DFT results

With PBEsol, we obtain for ScMoN2 (P6_3/mmc, hexagonal) a formation energy of -1.3 eV per atom.
With r2SCAN+rVV10, we obtain for the (11-26) surface of Rb2Na2Sn2Sb2BrCl (R3m) (remark: may be polar) a surface energy of 0.5 J/m².
Calculations on Rb4Au3Br (P4/mmm, tetragonal) with r2SCAN yield a density of 6.01 g/cm³ and an energy above competing phases of 26 meV/atom.
Calculations on a (2-1-14) slab of CuSi2P3 (P3_1, trigonal) with r2SCAN+rVV10 yield a surface energy of 1.1 J/m².
With r2SCAN, we obtain for a (0001) slab of Cu7Be6 (R-3m, rhombohedral) a surface energy of 2.0 J/m².
Calculations on vacancy-ordered double perovskite rubidium hexachlorotitanate (Fm-3m, cubic) with r2SCAN+rVV10 yield a bulk modulus of 19 GPa.
Calculations on ordered In0.5Ga0.5N (Pna2_1, orthorhombic) with r2SCAN yield a shear modulus of 80 GPa and a Young's modulus of 208 GPa.
Calculations on Cs4Pb3Sn (P-43n, cubic) with r2SCANh yield a formation energy of -0.4 eV per atom.
With r2SCAN+U, we obtain for RhVO4 (rhodium vanadate) (P2/c, monoclinic) (no spin) a density of 6.10 g/cm³ and a states at Fermi level of 0.06 per eV per atom.
With Boltzmann equation in PET-MAD, on a structure that the potential relaxed and DFT didn't, we obtain for NaCu3Ge2O6 (P63/mcm) (temperature: 300) a mean lattice thermal conductivity at 300 K by the Boltzmann equation in a learned potential of 12.85 W/(m K), a lattice thermal conductivity in its best direction at 300 K by the Boltzmann equation in a learned potential of 18.71 W/(m K), a lattice thermal conductivity in its worst direction at 300 K by the Boltzmann equation in a learned potential of 9.93 W/(m K), a ratio of the best direction's lattice thermal conductivity to the worst's at 300 K by the Boltzmann equation in a learned potential of 1.88, a mean lattice thermal conductivity with one isotope of each element at 300 K by the Boltzmann equation in a learned potential of 13.61 W/(m K) and a mean width of the phonons, as a share of their frequency, at 300 K by the Boltzmann equation in a learned potential of 1.70 %.
Calculations on CsAlO2 (Fd-3m) (temperature: 300) with r2SCAN yield a lattice thermal conductivity along c at 300 K by the Boltzmann equation in r2SCAN of 4.94 W/(m K).
Calculations on the (103) surface of La2ThO4Te (P4/mmm) with r2SCAN+rVV10 yield a surface energy of 1.0 J/m².
Calculations on SrIn2P2 (P63/mmc) (temperature: 300) with Boltzmann equation in PET-MAD, on a structure that the potential relaxed and DFT didn't yield a mean lattice thermal conductivity at 300 K by the Boltzmann equation in a learned potential of 6.61 W/(m K), a lattice thermal conductivity in its best direction at 300 K by the Boltzmann equation in a learned potential of 7.27 W/(m K), a lattice thermal conductivity in its worst direction at 300 K by the Boltzmann equation in a learned potential of 5.30 W/(m K), a ratio of the best direction's lattice thermal conductivity to the worst's at 300 K by the Boltzmann equation in a learned potential of 1.37, a mean lattice thermal conductivity with one isotope of each element at 300 K by the Boltzmann equation in a learned potential of 6.64 W/(m K) and a mean width of the phonons, as a share of their frequency, at 300 K by the Boltzmann equation in a learned potential of 1.23 %.
Calculations on RbWSbO6 (Ima2, orthorhombic) with r2SCAN yield a magnetic moment of 0.0 μB per atom.
With r2SCAN+rVV10, we obtain for a (017) slab of BaBe8As2P4 (Immm, orthorhombic) a surface energy of 0.7 J/m².
With r2SCAN, we obtain for a (11-22) slab of Sc2Hf3Si3C (P6_3/mcm, hexagonal) a surface energy of 1.8 J/m².
With r2SCAN, we obtain for K2Ba4Sn7Sb2O24 (P-1) a density of 5.50 g/cm³, an energy above competing phases of 58 meV/atom and a cohesive energy of 4.81 eV/atom.
Calculations on YZr5O12 (P1, triclinic) with HSE06 yield a calculated band gap with spin-orbit coupling of 2.26 eV.
Calculations on Rb2NaSbSe2S2 (Fmm2) with r2SCAN+rVV10 yield a lowest optical vibration at Γ of 49 cm⁻¹, a highest vibration at Γ, with the longitudinal shift of 372 cm⁻¹ and a mean frequency of the polar vibrations of 86 cm⁻¹.
With r2SCAN+U, we obtain for CuVO3 (R3c, rhombohedral) a shear modulus of 40 GPa and a Young's modulus of 109 GPa.
With r2SCAN+rVV10, we obtain for a (10-14) slab of AgGaAl2 (R-3m, rhombohedral) a surface energy of 0.8 J/m².
Calculations on a (10-10) slab of ordered Sn0.5Ge0.5Te (P6_3mc, hexagonal) with r2SCAN (remark: perhaps lowered by a distortion) yield a surface energy of 0.3 J/m².
With r2SCAN, we obtain for Mg2PtH (I4/mcm) a density of 7.15 g/cm³, an energy above competing phases of 68 meV/atom, a cohesive energy of 3.40 eV/atom and a states at Fermi level of 0.23 per eV per atom.
With r2SCAN+U, we obtain for Mn2GeO4 (manganese orthogermanate) (Pbam, orthorhombic) a density of 5.66 g/cm³ and an energy above competing phases of 17 meV/atom. In the lab, Mn2GeO4 (Pbam) shows a density of 5.68 g/cm³ (δ, Sr2PbO4 type, X-ray density).